At the DFT (PBEsol) level, CuAl2 (θ phase) (211) twin boundary with Co on Al sites (1 solute atom per 0.74 nm²) (remark: not checked against measurements) shows a Δ(2γ_int) per solute atom in the Rice-Wang model, solute at its most stable site on either fracture surface (negative = embrittling) of 0.08 eV.

According to CCSD(T)//ωB97X-D3(BJ), Cl⁻ formation from gaseous InCl2(OH) by electron-induced ion-pair dissociation, leaving InCl(OH)⁺ (remark: not checked against measurements) has a thermodynamic threshold (T = 0 K) of 8.13 eV.

According to ωB97X-D3(BJ), gaseous RhCp(CO)(PH3)⁻ (doublet, anion of: carbonyl(cyclopentadienyl)(phosphine)rhodium) has a charge on the Rh atom from Hirshfeld population analysis (HPA) of 0.07 e, a Hirshfeld charge of the cyclopentadienyl ligand of -0.62 e, a CO ligand charge (Hirshfeld) of -0.35 e, a phosphine ligand charge (Hirshfeld) of -0.10 e, a net Hirshfeld spin population at the Rh site of 0.54 and a Hirshfeld ρ_spin(Cp) of 0.19.

At the harmonic transition-state theory on RPBE//rev-vdW-DF2 level, the reaction WOF4* + H* → WOF3* + HF* on Si-terminated tetragonal WSi2(112) shows a log10 k_fwd (s⁻¹ per site, unit coverages) at 200 °C of -5.2, a log10 k_fwd (s⁻¹ per site, unit coverages) at 300 °C of -2.0, a log10 k_fwd (s⁻¹ per site, unit coverages) at 400 °C of 0.2 and a log10(k_rev/s⁻¹) at 300 °C, per site at unit coverages of -0.8.

According to a collision-limit estimate on CCSD(T)//PBE0-D3(BJ), the gas-phase reaction HfEt → Hf + Et (remark: not checked against measurements; spin-orbit coupling is treated only roughly) has a log10(k∞,max/s⁻¹) at 200 °C of -8.9, a log10(k∞,max/s⁻¹) at 300 °C of -4.5 and a log10(k∞,max/s⁻¹) at 400 °C of -1.4.

At the DFT-LDA level, rutile-type TiO2 with 1 Zr substituted for Ti per 8 formula units ((110) film at +2% biaxial strain, space group Cm, the ideal rutile cell's axes a ≤ b) (remark: not checked against measurements; functionals disagree on how polar it is; for one orientation of the dopants; its symmetry isn't settled; undoped rutile TiO2 comes out much too soft; includes local shifts around the defects) shows a mean Ti polar displacement ⟨ua⟩ of 0.005 Å, an average Ti polar off-centering along b of 0.005 Å and a polar displacement parallel to c averaged over titanium sites of 0.010 Å.

According to rev-vdW-DF2//r²SCAN+rVV10, the etch step (*N)HfF3 + HF(g) → *NH + HfF4(g) (HF breaking the last Hf-N back bond; once the site has reacted with 2 HF; Hf in place of the reacting Si atom; the site also has a dative bond to *NH2) on (0001) surface of β-Si3N4 terminated by NH2 (6.0 nm⁻²) and NH (6.0 nm⁻²) (1.50 nm² surface cell) (remark: not checked against measurements) has a reaction energy from separated reactants to separated products of 0.33 eV.

According to r²SCAN-D4//ωB97X-D3(BJ), dissociative electron capture by gaseous SbCl2I to give SbCl2⁻ and atomic iodine (remark: not checked against measurements; a ground state's spin is unsure) has a thermodynamic threshold (T = 0 K) of 0.43 eV.

According to r²SCAN+rVV10, Zn2/Ru(0001) (lowest-energy flat-lying configuration) (remark: the program warned about an electronic state) has a minimum Zn–Zn distance within the cluster of 2.73 Å, a shortest bond length to surface Ru of 2.52 Å, a net Bader charge of the cluster of 0.38 e, a sum of the Hirshfeld spin moments of the cluster atoms of 0.0 μ_B and a metal–support adhesion energy of the whole cluster, with the free cluster held in its adsorbed shape (positive if bound) of 4.10 eV.

At the HSE06 on r²SCAN geometries level, an O atom (bonded to 2 Ga; to 1 In and 2 Ga without the defect; 1.75 Å from the defect) at interstitial H (charge -1; as a hydroxyl; nearest metals In at 2.6 Å, In at 2.8 Å, Ga at 2.9 Å, Ga at 3.0 Å and Ga at 3.4 Å) in amorphous In-Ga mixed oxide with a molar In-to-Ga ratio of 1:2 (remark: such values missed their lab check; a learned potential made the glass; metals trap two of the electrons, and in HSE06 such forms are almost never as stable as charge +1) shows a ¹⁷O quadrupole coupling constant (C_Q) of 4.38 MHz.

According to rev-vdW-DF2 on r²SCAN+rVV10 geometries, the reaction Al-N + H2 → Al-H + H-N of one molecule with one Al-N bond in amorphous AlN (at one 2.09 Å bond picked for a low transition state, with the attacked Al bonded to 4 N, and the leaving N to 4 Al at angles of 107°, 107° and 130° to the bond) (remark: the same calculation in r2SCAN+rVV10 missed its lab check on reaction energies; a learned potential made the glass; other bonds change too; the search is unsure in glasses with a metal; the molecule falls apart with no barrier) has an overall reaction energy from the free gas molecule and guest-free glass to the product (negative if downhill) of 0.24 eV.

According to rev-vdW-DF2//r²SCAN+rVV10, B2H6 adsorbed on bare Si0.5Ge0.5(100), with buckled dimers (p(2×2)) (1.22 nm² cell) (remark: not checked against measurements; one random arrangement of the alloy) has a molecular adsorption energy (negative if bound) of -0.35 eV.

According to PBE0-D3(BJ), the gas-phase reaction Fe(CO)4(PEt3) → Fe(CO)3(PEt3) + CO has an interatomic distance from iron to the carbon atom of the leaving ligand in the reactant of 1.767 Å, a Wiberg-Mayer bond order to the leaving group (total) of 0.83, a relaxed bond force constant k_relaxed for the bond that dissociates of 328 N/m, a Bader charge of the leaving ligand in the reactant of -0.16 e and a vertical electronic dissociation energy (unrelaxed fragments) of 267 kJ/mol.

At the r²SCAN-D4//ωB97X-D3(BJ) level, the silylation channel of the gas-phase SiHCl3 + SiH4 reaction leading to SiH3SiCl3 + H2 (remark: not checked against measurements) shows a H(products) − H(reactants) at 298 K of 4.7 kJ/mol.

According to r²SCAN+rVV10, SiMe3(NMe2) adsorbed on a free monolayer of MoS2 (adsorbed as the whole molecule, 0.72 per square nanometre) has a distortion energy of the surface on adsorption of 0.00 eV, a molecular deformation energy on adsorption of 0.01 eV, an interaction energy between the deformed adsorbate and the deformed surface of -0.55 eV and an E_ads,nl (nonlocal dispersion part of the adsorption energy) of -0.42 eV.

According to HSE06 hybrid DFT, H interstitial in amorphous In-Ga-Zn-O (In:Ga:Zn = 2:3:1) (174-atom supercell, sample 6) (remark: a learned potential made the glass; the activation energy is too high, to judge by measurements) has a long-range migration enthalpy Em from the ground-state site, q = +1 of 1.48 eV.

According to RPBE + a Boltzmann size-effect model, hexagonal Lu-Cd compound LuCd2 (space group No. 191) (no grain boundaries, completely diffuse surface scattering, orientation average) (remark: not checked against measurements; its bulk resistivity comes from a calculation that missed its lab check; the phonons aren't converged; the lattice has imaginary phonons at 295 K in one or more functionals) has a 295 K resistivity of a square nanowire, 5 nm × 5 nm cross-section of 39.8 μΩ·cm, a 295 K resistivity of a square nanowire, 10 nm × 10 nm cross-section of 28.0 μΩ·cm, a 295 K resistivity of a square nanowire, 20 nm × 20 nm cross-section of 22.1 μΩ·cm and a 295 K resistivity of a square nanowire, 50 nm × 50 nm cross-section of 18.8 μΩ·cm.

According to B3LYP-D4/C-PCM, Si-O bond breaking by OH⁻(aq) in SiO2 modeled as a Si(OSiH3)2(OCH3)-OSiH3 cluster (3 added explicit waters, c(etchant) = 1 mol/L, along the associative path) (remark: this method missed its lab check) has a Gibbs free energy increase at 25 °C between the two points that define the ωB97M-V barrier of 65.5 kJ/mol.

At the ωB97M-V//ωB97X-D3(BJ) level, gaseous PbF4 (name: lead tetrafluoride) shows a weight of F-centered 2p orbitals in the relaxed anion's excess-electron orbital of 50 %, a weight of Pb-centered 6s orbitals in the relaxed anion's excess-electron orbital of 47 % and an RMS orbital radius of the additional electron in the relaxed negative ion of 1.9 Å.

At the CCSD(T)//ωB97X-D3(BJ) level, the AlCl(PH3)⁺ + Cl + 2e⁻ channel in electron ionization of gaseous AlCl2(PH3) (remark: not checked against measurements) shows a thermodynamic threshold (T = 0 K) of 11.01 eV.

According to HSE06//r²SCAN+rVV10, a single Cu adatom on bare Si(100), with buckled dimers (p(2×2)) (remark: the same calculation in r2SCAN+rVV10 missed its lab check on barriers; the adatom is metastable, as it's lower once it enters or rearranges the surface; it may sink or react before it hops) has a minimum activation energy for surface diffusion by hopping of 0.464 eV and an adatom migration barrier for hopping in the second most favourable direction of 0.956 eV.

According to r2SCAN meta-GGA, Li on an interstitial site at the deformation-type I2 stacking fault on (0001) in hexagonal zinc oxide (ZnO) (space group No. 186) (charge state +1) has a Bader charge of Li at the lowest-energy site in the fault of 0.87 e, a dNN(Li), lowest-energy fault site of 1.87 Å, a net atomic charge of Li from Bader analysis, far from the fault of 0.88 e and a shortest bond length of Li in the bulk-like region away from the fault of 1.914 Å.

According to DFT-LDA, tetragonal (P42/nmc) Hf0.5Zr0.5O2 with S on 3.12% of the anion sites (stress-free, one quasi-random Hf16Zr16O62S2 cell) (remark: not checked against measurements; the tetragonal cell is distorted, and is tetragonal only on average) has a theoretical Eg (counting any defect levels) of 2.7 eV.

At the optB88-vdW//rev-vdW-DF2 level, NH3 adsorbed on the (111) face of iridium with an existing adlayer of 3.1 acac/nm² (1.61 nm² cell, acac: acetylacetonate) (remark: the same calculation in rev-vdW-DF2 missed its lab check on clean surfaces; the layer rearranges into a higher form than its reference, and a lower one may exist; the layer has a lower arrangement that the search missed; the search may have missed a lower arrangement of the layer; the clean surface's cell may differ in width) shows a change in adsorption energy relative to the clean surface (positive = weaker binding) of 0.55 eV.